The band of the antisymmetric Ga-O stretch of O bonded to three Ga and Zn (mixed with the Zn-O stretch of O bonded to three Ga and Zn; one mode per cell) at the reacting site before the step O-GaMe2* + H2O → O-GaMe(OH)* + CH4 (earlier: GaMe3 binds at O-H and loses Me as CH4) on amorphous InGaZnO4 with 6.9 OH per nm² (1.2 nm² cell) was studied in GGA-PBEsol (remark: not checked against measurements; one small patch, and a learned potential made the glass; noisy force constants; less sure, as it couples to atoms that were held), where its infrared intensity (per cell, field normal to the surface) equals 4.2 km/mol.
Within r²SCAN+rVV10, the band of the symmetric C-H stretch of CH3 bonded to O (one mode per cell) at the reacting site before the step OMe* + H* → MeOH (earlier: MeOH dissociates at a bond to H) on pristine Ru(0001) (1.0 nm² cell) (remark: not checked against measurements) is found to have an infrared intensity (per cell, field normal to the surface) of 23 km/mol.
Within GGA-PBEsol, the band of the antisymmetric deformation of SiH3 bonded to Si (2 modes per cell) at the reacting site after the step SiH4(g) → SiH3* + H* (at the two atoms of one dimer (bare Si and bare Si)) on clean Si0.25Ge0.75(001) with the 2×1 reconstruction (2.5 nm² cell) (remark: not checked against measurements; the product may have lower forms) is found to have an infrared intensity (per cell, field normal to the surface) of 2.3 km/mol.
The band of the rock of PH2 bonded to Ge (one mode per cell) at the reacting site after the step PH3(g) → PH2* + H* (at the two atoms of one dimer (bare Ge and bare Ge)) on germanium (001) (clean, 2x1 reconstruction) (2.6 nm² cell) was studied in GGA-PBEsol (remark: not checked against measurements; the product may have lower forms; rough, from few k-points), where its infrared intensity (per cell, summed over both in-plane directions) equals 130 km/mol.
The band of the C-C stretch of CH3 bonded to C (mixed with the N-C stretch of CH2 bonded to C and N; the lower in wavenumber of 2 such; 2 modes per cell) at the reacting site after the step O-H* + O-Hf(NEtMe)3* → (O)2Hf(NEtMe)2* + HNEtMe (earlier: Hf(NEtMe)4 binds at O-H and loses NEtMe as HNEtMe) on amorphous SiO2 with 4.1 OH per nm² (1.5 nm² cell) was studied in GGA-PBEsol (remark: not checked against measurements; one small patch, and a learned potential made the glass; the product may have lower forms; rough, from few k-points), where its infrared intensity (per cell, summed over both in-plane directions) equals 64 km/mol.
The band of the C-H stretch of CH3 bonded to N (the highest in wavenumber of 3 such; 2 modes per cell) at the reacting site after the step N-H* + Hf(NMe2)4 → N-Hf(NMe2)3* + HNMe2 on amorphous Si3N4 with 4.3 NH2/nm² and 4.3 NH/nm² (1.2 nm² cell) was studied in rev-vdW-DF2 (remark: not checked against measurements; one small patch, and a learned potential made the glass; the product may have lower forms), where its infrared intensity (per cell, field normal to the surface) equals 19 km/mol.
The band of the Hf-Cl stretch of Cl bonded to Hf (one mode per cell) at the reacting site after the step O-H* + O-HfCl3* → (O)2HfCl2* + HCl (earlier: HfCl4 binds at O-H and loses Cl as HCl) on amorphous HfO2 slab bearing 6.7 OH per square nanometer of surface (1.2 nm² cell) was studied in rev-vdW-DF2 (remark: not checked against measurements; one small patch, and a learned potential made the glass; the product may have lower forms; less sure, as it couples to atoms that were held), where its infrared intensity (per cell, field normal to the surface) equals 15 km/mol.
Within GGA-PBEsol, the band of the symmetric Si-Cl stretch of Cl bonded to Si (one mode per cell) at the reacting site after the step SiCl2(g) → SiCl2* (at neighbouring atoms of two dimers in one row (bare Ge and bare Ge)) on clean Si(001)-2×1 (2.4 nm² cell) (remark: not checked against measurements; the product may have lower forms; rough, from few k-points) is found to have an infrared intensity (per cell, summed over both in-plane directions) of 260 km/mol.
Within rev-vdW-DF2, the band of the O-H stretch of weakly hydrogen-bonded OH bonded to two Al (the lower in wavenumber of 2 such; 2 modes per cell) at the reacting site after the step Ru(chd)(CO)3 → Ru(chd)(CO)2* + CO (chd = 1,3-cyclohexadiene) on hydroxylated α-Al2O3(0001) with a bridging OH density of 15.3 nm⁻² (1.4 nm² cell) (remark: not checked against measurements; the product may have lower forms) is found to have an infrared intensity (per cell, field normal to the surface) of 130 km/mol.
The band of the rock of CH3 bonded to C (mixed with the wag of CH2 bonded to C and Ir; the 2nd highest in wavenumber of 3 such; 2 modes per cell) at the reacting site after the step ZnEt* → Zn* + Et* (earlier: ZnEt2 dissociates at its bond to Et) on bare Ir(111) (1.0 nm² cell) was studied in rev-vdW-DF2 (remark: not checked against measurements; the product may have lower forms), where its infrared intensity (per cell, field normal to the surface) equals 2.3 km/mol.
The band of the Ta-Cl stretch of Cl bonded to Mo and Ta (mixed with the symmetric Mo-Cl stretch of Cl bonded to three Mo; one mode per cell) at the reacting site after the step TaCl5 → TaCl4* + Cl* on bare Mo(110) (1.1 nm² cell) was studied in rev-vdW-DF2 (remark: not checked against measurements; the product may have lower forms), where its infrared intensity (per cell, field normal to the surface) equals 0.5 km/mol.
Within GGA-PBEsol, the band of the bend of CH bonded to two C and Rh (mixed with the C-C stretch of CH bonded to two C and Rh; the highest in wavenumber of 6 such; 2 modes per cell) at the reacting site before the step C5H5* + H* → CpH (earlier: CpH dissociates at a bond to H) on pristine Rh(111) (1.0 nm² cell) (remark: not checked against measurements) is found to have an infrared intensity (per cell, field normal to the surface) of 0.0 km/mol.